Sc2Cu3Ga in R-3m, Al substituting for Ga, 1 in 4 by DFT (r2SCAN) -> density of states within about 0.4 eV of the Fermi energy 0.663 states/eV per atom
2H-NbSe2 in P63/mmc, As substituting for Se, 1 in 16 by DFT (r2SCAN) (remark: doubtful: the cells may differ in a second way, such as a distortion that only some of them made, so their differences needn't come from the stated change) -> density of states within about 0.4 eV of the Fermi energy 0.661 states/eV per atom
trigonal TaMoS3Se in P-3m1, No. 164, neutral V_S defect (site 1 of 3), simulation box of 36 atoms by rMS-RPBEl -> density of states within about 0.4 eV of the Fermi energy 0.410 states/eV per atom
C54-titanium disilicide, substitutional vanadium impurity at the Ti site, site fraction 1/12 by DFT-PBEsol -> density of states within about 0.4 eV of the Fermi energy 0.352 states/eV per atom
CrMn2Ga in Fm-3m by DFT-PBEsol (remark: doubtful) -> density of states within about 0.4 eV of the Fermi energy 0.931 states/eV per atom, spin polarisation in the vicinity of the Fermi level -56.21 %, highest spin moment of any atom 0.934 μ_B
tetragonal Zr5Ni4Al in P4/m, No. 83, substitutional vanadium impurity at the Zr site (4-fold site), site fraction 1/15 by HSEsol -> density of states within about 0.4 eV of the Fermi energy 0.473 states/eV per atom, spin polarisation in the vicinity of the Fermi level -0.14 %, total magnetic moment per cell 3.243 μ_B, highest spin moment of any atom 2.799 μ_B
Mg2NbRh4In in P4/mmm, neutral Nb vacancy, 32-atom cell by SOGGA -> density of states within about 0.4 eV of the Fermi energy 0.344 states/eV per atom
trigonal Ti5NbCN5 in P3m1, No. 156 by r2SCAN+D3(BJ) -> density of states within about 0.4 eV of the Fermi energy 0.362 states/eV per atom
monoclinic La2Pd3PtAgGa3 in Cm, No. 8 by hybrid DFT (HSE06) -> density of states within about 0.4 eV of the Fermi energy 0.463 states/eV per atom
monoclinic SrLaO4 in C2/m, No. 12 by DFT-PBEsol -> density of states within about 0.4 eV of the Fermi energy 0.862 states/eV per atom, arithmetic mean of the Voigt and Reuss shear moduli 29.08 GPa, Young's modulus (Voigt–Reuss–Hill average) 77.32 GPa, polycrystalline Poisson's ratio ν (Hill average) 0.329, polycrystalline longitudinal sound velocity 4.725 km s⁻¹, shear sound speed (polycrystalline) 2.383 km s⁻¹
T′-lanthanum cuprate, Pb_Cu defect, site fraction 1/5 by vdW-DF-C09 -> density of states within about 0.4 eV of the Fermi energy 0.115 states/eV per atom
tetragonal CaPtGa6 in P4/mmm, No. 123, Pd_Pt defect, site fraction 1/4 by DFT (r2SCAN) -> density of states within about 0.4 eV of the Fermi energy 0.270 states/eV per atom
tetragonal TaNi6Ga in P4/mmm, No. 123 by DFT (r2SCAN) (remark: doubtful: the average over energy may be far from the value at the Fermi level itself, and can even change the other way) -> density of states within about 0.4 eV of the Fermi energy 0.427 states/eV per atom
orthorhombic Mg3Ga in Pmmn, No. 59, Sn_Ga defect, site fraction 1/8 by r2SCAN+D3(BJ)-ATM -> density of states within about 0.4 eV of the Fermi energy 0.379 states/eV per atom
rhombohedral HfTa2WC4 in R3m, No. 160 by MS0 -> density of states within about 0.4 eV of the Fermi energy 0.292 states/eV per atom
tetragonal Ir3NiSi2 in P-4m2, No. 115 by SCAN+rVV10 -> density of states within about 0.4 eV of the Fermi energy 0.591 states/eV per atom